compound; symmetry; system; theory; remark; result
N at the Σ5 (310)[001] symmetric tilt boundary in body-centred cubic W; -; interstitial, 3.15 solute atoms/nm²; PBEsol + Landauer transport; "the same calculation in r2SCAN missed its lab check on pure metals' clean boundaries; the solute changed the boundary's structure; may not be converged"; "specific resistance added to the clean boundary's 0.12 fΩ m²; specific resistance 1.15 fΩ m²; mean electron reflection probability 52.3 %; Landauer conductance per area 0.4538 ×10¹⁵ S/m²"
CH3CH(CH3)NC(CH2)NCH(CH3)CH3 adsorbed on Al/Cu-terminated η2-CuAl(001) (axes b < c < a); -; -; rev-vdW-DF2; this method missed its lab check; formation energy (against CH4(g), NH3(g) and H2(g)) 5.08 eV
alpha-quartz SiO2; P3221; C on Si's site next to interstitial H, net spin 1 μB at charge 0 and 0 μB at charge -1, in a metastable form at charge -1; DFT-HSE06; "it has rearranged away from the named sites; one charge is never the lowest (negative U); such barriers missed their lab check, and real ones can be far lower"; "classical capture barrier from the configuration-coordinate curves (electron capture at charge 0) 0.03 eV; Marcus capture barrier (electron capture at charge 0) 0.02 eV; Marcus capture barrier (hole capture at charge -1) 2.10 eV"
an N vacancy near the interface of Si3N4 on the polar faces of GaN; -; 1.5 Å into the amorphous Si3N4 from interface 1, the Ga face, (0001), of GaN against Si3N4; DFT-HSE06; "one site in one model; shallow levels aren't counted; the defect moves or rebonds away from this site"; "stable charge with the Fermi level at the VBM of GaN 1 e; stable charge with the Fermi level at the CBM of GaN -1 e"
a-InGaZnO (In:Ga:Zn = 2:1:1); -; "O atom (bonded to 2 In and 1 Ga; 3.85 Å from the defect) at an O vacancy holding one H (charge -1; as H on metal; the missing O was bonded to 1 In, 1 Ga and 1 Zn; nearest metals Zn at 1.5 Å, Ga at 1.8 Å, In at 2.0 Å, Ga at 2.7 Å and Zn at 3.5 Å)"; DFT-r2SCAN; "not checked against measurements; a learned potential made the glass; the structure isn't a minimum in HSE06; it may ionize in a larger cell; metals trap two of the electrons, and in HSE06 such forms are almost never as stable as charge +1; without the cell's charged background, about 0.2 eV higher per unit of positive charge; with the core hole its sign may differ"; "initial-state O 1s binding-energy shift (relative to its element's mean in the defect-free film) -0.31 eV; initial-state O 1s binding-energy shift (relative to the same atom without the defect) -0.32 eV"
a-InZnO (In:Zn = 5:1); -; "O atom (bonded to 4 In; 3.28 Å from the defect) at an O vacancy (charge +2; the missing O was bonded to 3 In and 1 Zn; nearest metals In at 2.2 Å, In at 2.3 Å, Zn at 2.7 Å, In at 2.7 Å and In at 3.4 Å)"; LAK on r2SCAN geometries; "such values missed their lab check; a learned potential made the glass"; quadrupole coupling C_Q of ¹⁷O -2.09 MHz
the aqueous equilibrium [Mo(OH)4(H2O)2] + H3PO4 ⇌ [MoO(HPO4)(H2O)4] + H2O; -; ligand, in any protonation state: phosphate; r2SCAN-D4/SMD//B3LYP-D4 with 12 explicit outer waters; not checked against measurements, and ωB97M-V/SMD's mean absolute error on binding constants is 2.5 log units; log10 of the equilibrium constant at 25 °C -4.0
MoOCl2* on Si-terminated Mo3Si(110) precovered with 17.7 Si*/nm²; -; simulation cell of 1.35 nm² in the surface plane; r2SCAN+rVV10//rev-vdW-DF2; "the same calculation in rev-vdW-DF2 missed its lab check on clean surfaces; an adsorbed state may be short-lived; the search may have missed a lower arrangement of the layer"; change in adsorption energy from the clean surface (positive if weaker) 0.21 eV
Rh(acac)3* → Rh(CH3C(O)CHC(CH2)O)(acac)2* + H* on Al-modified Rh(111) (Al coverage 11.4 nm⁻²); -; 1.57 nm² cell, acac: acetylacetonate; harmonic transition-state theory on r2SCAN+rVV10//rev-vdW-DF2; "the same calculation in rev-vdW-DF2 missed its lab check on clean surfaces' barriers; the surface itself rearranges; the layer has a lower arrangement that the search missed; the search may have missed a lower arrangement of the layer; the slab's lower magnetic state isn't used; may be too fast, as any rise to the separated fragments isn't counted"; "log10 of the forward rate constant in s⁻¹ (200 °C) 4.7; log10 of the forward rate constant in s⁻¹ (300 °C) 6.0; log10 of the forward rate constant in s⁻¹ (400 °C) 7.0"
a-GaZnO (Ga:Zn = 1:1); -; "Ga atom (neighbours O at 1.86, 1.91 and 1.96 Å; H at 2.02 Å; nearest metal Zn at 2.75 Å; 1.68 Å from the defect) with the most spin in its sphere at an O vacancy holding one H (charge 0; as H on metal; the missing O was bonded to 2 Ga and 2 Zn; nearest metals Ga at 1.7 Å, Ga at 1.9 Å, Zn at 2.2 Å, Zn at 2.4 Å and Zn at 3.5 Å)"; DFT-r2SCAN; "a learned potential made the glass; this form is never the stable one in HSE06"; "net s spin on the atom (in its PAW sphere) 0.110 electrons; net p spin on the atom (in its PAW sphere) 0.094 electrons; net d spin on the atom (in its PAW sphere) 0.012 electrons"
Re ad-cluster of 4 atoms on Ta(110); -; non-reacted adsorption configuration; RPBE; the same calculation in r2SCAN+rVV10 missed its lab check; energy of the heaped or upright form less the flat-lying form 1.95 eV
As DB (AsGaIn back-bonded) near Al2O3/In0.5Ga0.5As(001) with As termination; -; 1.4 Å into the In0.5Ga0.5As from interface 2, the lower As-terminated (001) face of In0.5Ga0.5As against Al2O3, total charge 0, reaction: As-H + H′2 → As-H′ + HH′; RPBE; "one path at one site in one model; an end point may not be fully relaxed; more than one step, with one saddle converged; not checked against measurements"; reverse barrier 0.64 eV
NiAl; Pm-3m, No. 221; Ir diffusion via vacancies, initial configuration Ir on Al site plus V(Al), ground-state pair has Ir shifted to the Ni site; RPBE on r2SCAN geometries; "the same calculation in r2SCAN missed its lab check; a lower, disordered structure isn't counted; an upper bound"; activation energy of diffusion at a fixed vacancy concentration 1.62 eV
anatase-phase TiO2 (space group I41/amd) with 3.12% of the O atoms replaced by Cl (1.8×10²¹ cm⁻³); -; periodic array of neutral dopants, at the undoped r2SCAN lattice, site symmetry m; DFT-r2SCAN; not checked against measurements; "mean nearest-neighbor distance of Cl 2.356 Å; shortest nearest-neighbor distance of Cl 2.274 Å; longest nearest-neighbor distance of Cl 2.520 Å; displacement of Cl from the lattice site 0.86 Å; mean nearest-neighbor distance of the replaced atom in the undoped host 1.951 Å; mean linear lattice strain if the cell were freed 0.469 %"
a-InZnO (In:Zn = 1:5); -; "O atom (bonded to 1 In and 3 Zn; 3.83 Å from the defect) at an O vacancy (charge 0; the missing O was bonded to 2 In and 2 Zn; nearest metals In at 1.5 Å, Zn at 2.0 Å, In at 2.5 Å, Zn at 2.5 Å and Zn at 3.3 Å)"; DFT-r2SCAN; "not checked against measurements; a learned potential made the glass; includes a lasting rearrangement of the glass; with the core hole its sign may differ"; "initial-state O 1s binding-energy shift (relative to its element's mean in the defect-free film) 0.10 eV; initial-state O 1s binding-energy shift (relative to the same atom without the defect) -0.26 eV"
zinc-blende GaAs; F-43m; Ga on As's site next to Ga on As's site, charge -1, spin 1/2, about C1 symmetry, nucleus: Ga with 4 As at 2.44 to 2.46 Å, 6.13 Å from the atom with the most spin; PBEsol on HSE06 geometries; "sensitive to the k-mesh; the isotropic part lacks core polarization"; "isotropic ⁶⁹Ga hyperfine coupling a 57.0 MHz; axial ⁶⁹Ga hyperfine coupling b (A∥ = a + 2b) 9.75 MHz"